HSE06 gives the ScTa4Fe5 (110) surface (space group P4/mmm) (t_film = 6.4 Å) (remark: doubtful) an electron work function of 4.39 eV.